crystal  space group  case  method  result
ScAl3  P63/mmc  (0001) surface, ending in ScAl3 over ScAl3  r2SCAN  mean surface energy 1.35 J/m²; mean tensile surface stress averaged over directions 2.0 N/m
(10$\bar{1}$0) trigonal Ga$_{2}$Rh$_{2}$ScLa surface  P$\bar{3}$m1  half a plane of LaSc termination above RhGa  r2SCAN  mean surface energy 1.60 J/m²; mean tensile surface stress averaged over directions 0.9 N/m
(110) tetragonal In$_{2}$CdSiAs$_{4}$ surface  I$\bar{4}$2m  CdSiAs$_{2}$ termination above As and, on the other side, As termination above 2 In  r2SCAN+rVV10  mean surface energy 0.74 J/m²; mean tensile surface stress averaged over directions 0.7 N/m
BaMg2Pt2  I4/mmm  (001) surface, ending in Ba over Pt and, on the other side, ending in Pt over 2 Mg  r2SCAN  mean surface energy 1.05 J/m²; mean tensile surface stress averaged over directions 0.3 N/m
(001) tetragonal CuAg$_{2}$AsS$_{4}$ surface  I$\bar{4}$  Ag (out of AgCu) termination above 2 S and, on the other side, Cu (out of AgCu) termination above 2 S  r2SCAN  mean surface energy 0.32 J/m²; mean tensile surface stress averaged over directions 0.2 N/m
(010) orthorhombic Zn$_{6}$IrCo surface  Pmm2  CoZn termination above 2 Zn and, on the other side, 2 Zn termination above IrZn  r2SCAN  mean surface energy 1.43 J/m²; mean tensile surface stress averaged over directions 1.5 N/m
(001) monoclinic Zn$_{2}$K$_{2}$Si$_{8}$O$_{19}$ surface  C2  half a plane of O termination above O and SiO  r2SCAN  mean surface energy 1.37 J/m²; filled surface states above valence top 1.30 eV; empty surface states below conduction bottom 0.48 eV; mean tensile surface stress averaged over directions -0.1 N/m
(001) orthorhombic Pd$_{2}$As surface  Cmc2$_{1}$  Pd termination above As and, on the other side, Pd termination above Pd and Pd  r2SCAN  mean surface energy 1.22 J/m²; mean tensile surface stress averaged over directions 1.7 N/m
(001) tetragonal AlCuGeSe$_{4}$ surface  I$\bar{4}$  half a plane of Al termination above 2 Se  r2SCAN  mean surface energy 0.66 J/m²; filled surface states above valence top 0.63 eV; mean tensile surface stress averaged over directions -0.3 N/m
(11$\bar{2}$1) hexagonal Au$_{5}$Rb surface  P6/mmm  Au termination above RbAu$_{4}$ and, on the other side, RbAu$_{4}$ termination above Au  r2SCAN  mean surface energy 0.67 J/m²; mean tensile surface stress averaged over directions 1.2 N/m
(11$\bar{1}$) monoclinic RuFeO$_{4}$ surface  P2$_{1}$/c  O termination above FeRuO$_{2}$  r2SCAN  mean surface energy 1.01 J/m²; mean tensile surface stress averaged over directions 1.8 N/m
(10$\bar{1}$1) rhombohedral Rh$_{3}$Y$_{2}$Ge surface  R$\bar{3}$m  half a plane of Y termination above Rh and, on the other side, half a plane of Y termination above Rh$_{2}$Ge  r2SCAN  mean surface energy 1.64 J/m²; mean tensile surface stress averaged over directions 1.9 N/m
(001) tetragonal ordered Ba$_{0.75}$Sr$_{0.05}$Ca$_{0.2}$ surface  P4/mmm  BaCa termination above 2 Ba and, on the other side, 2 Ba termination above BaCa, 2 Ba and BaSr  r2SCAN  mean surface energy 0.33 J/m²; mean tensile surface stress averaged over directions 0.5 N/m
CaMg3(CO3)4  R32  (10-11) surface, ending in O over O and Mg and, on the other side, ending in O over O and C  r2SCAN  mean surface energy 0.59 J/m²; filled surface states above valence top 0.49 eV; mean tensile surface stress averaged over directions 1.5 N/m
(101) triclinic C$_{10}$H$_{12}$CdN$_{4}$O$_{4}$ surface  P$\bar{1}$  OH (out of C$_{2}$O$_{2}$N$_{2}$H$_{4}$) termination above C (out of CH), C and H and, on the other side, H termination above H (out of CH), CN, C, C$_{2}$ON$_{2}$H$_{3}$ (out of C$_{2}$O$_{2}$N$_{2}$H$_{4}$) and C  r2SCAN+rVV10  mean surface energy 0.25 J/m²; filled surface states above valence top 0.51 eV; mean tensile surface stress averaged over directions 0.0 N/m
CaAlB3O7  Cmme  (010) surface, ending in BO over 2 O and, on the other side, ending in CaO over BO  r2SCAN  mean surface energy 1.32 J/m²; filled surface states above valence top 0.53 eV; mean tensile surface stress averaged over directions 0.2 N/m